ordered Ge0.25Si0.75O2 (space group P321, No. 150) was studied in revTPSS (remark: doubtful: it includes the strain energy of another functional's geometry), where its energy relative to the P3 ordering equals -7.015 meV per atom.